First-principles data

* InGaSbBi(11-20) surface (No. 160), film thickness 4.5 Å: LDA surface energy 0.43 J/m2
* chalcopyrite BeSiN2(110) surface, film thickness 8.6 Å: PBE surface energy 2.41 J/m2